DFT results

When the (11-20) surface of YAlO3 (R-3c) (5.3 Å film) is calculated with GGA-PBEsol, the ionisation energy is 6.4 eV.
When a (001)-oriented surface of hafnium titanate (C2/m) (7.2 Å film) is calculated with GGA-PBEsol, the ionisation energy is 7.2 eV.
When a 2D slab of Zr2TiSe6 (C2/m) (1 layer) is calculated with r2SCAN+D3(BJ), the ionisation energy is 5.7 eV.
We ran GGA-PBEsol on a (100)-oriented surface of In3PAsSb (Imm2) (8.7 Å film) and found that its ionisation energy is 4.7 eV.
Measurements on AlAs (F-43m) find an ionisation energy of 6 eV. We ran HSEsol on a (110)-oriented surface of cubic aluminum arsenide (14.1 Å film) and found that its ionisation energy is 5.8 eV.
We ran WC on a (11-20)-oriented surface of GeSiCSn (R3m) (7.4 Å film) and found that its ionisation energy is 4.5 eV.
When a (110)-oriented surface of chalcopyrite copper gallium diselenide (8.0 Å film) is calculated with GGA-PBEsol, the ionisation energy is 5.2 eV.
We ran GGA-PBEsol on a (110)-oriented surface of carbon (Fd-3m) (13.8 Å film, hydrogen-capped) and found that its ionisation energy is 3.0 eV.
When a (001)-oriented surface of B1 lithium bromide (13.5 Å film) is calculated with DFT-LDA, the ionisation energy is 6.7 eV.
We ran HSE06 hybrid DFT on a 2D slab of antimony oxybromide (P4/nmm) (2 layers) and found that its ionisation energy is 7.3 eV.
We ran HSE06 hybrid DFT on a (100)-oriented surface of Si3GeSn2 (Imm2) (4.2 Å film, hydrogen-capped) and found that its ionisation energy is 5.3 eV.
We ran r2SCAN+D3(BJ)-ATM on a (100)-oriented surface of tetragonal hafnium oxide (19.7 Å film) and found that its ionisation energy is 5.9 eV.
We ran r2SCAN+D3(BJ)-ATM on a (110)-oriented surface of Sc3InN4 (P4/mmm) (4.6 Å film) and found that its ionisation energy is 3.9 eV.
We ran GGA-PBE on a (010)-oriented surface of Cd3SSeTe (Imm2) (8.8 Å film) and found that its ionisation energy is 5.4 eV.
We ran GGA-PBEsol on a (0001)-oriented surface of CaMg2Bi2 (P-3m1) (22.8 Å film) and found that its ionisation energy is 3.8 eV.
We ran DFT-LDA on a (11-20)-oriented surface of YScAlN3 (P3m1) (8.0 Å film) and found that its ionisation energy is 3.5 eV.
When a (001)-oriented surface of LiAgF4 (P21/c) (4.0 Å film) is calculated with rev-vdW-DF2, the ionisation energy is 8.7 eV.
When a (11-20)-oriented surface of Zn5S2Te3 (R3m) (8.2 Å film) is calculated with r2SCAN meta-GGA, the ionisation energy is 5.7 eV.
We ran GGA-PBEsol on a (11-20)-oriented surface of Pb2CGe (R3m) (4.1 Å film) and found that its ionisation energy is 4.5 eV.
When the (11-20) surface of CuPt-ordered InAlP2 (R3m) (8.0 Å film) is calculated with HSE06@PBE, the ionisation energy is 5.9 eV.
When a (11-20)-oriented surface of A-type yttrium oxide (P-3m1) (3.7 Å film) is calculated with GGA-PBEsol, the ionisation energy is 4.7 eV.
We ran r2SCAN meta-GGA on a (10-10)-oriented surface of MgZnO2 (R-3m) (5.2 Å film) and found that its ionisation energy is 4.0 eV.
Measurements on SiO2 (amorphous) find an ionisation energy of 9.4 eV. When the (110) surface of stishovite (SiO2) (P42/mnm) (5.9 Å film) is calculated with r2SCAN meta-GGA, the ionisation energy is 8.5 eV.
When the (010) surface of orthorhombic MgSiN2 (Pna21) (6.5 Å film) is calculated with HSE06 hybrid DFT, the ionisation energy is 6.3 eV.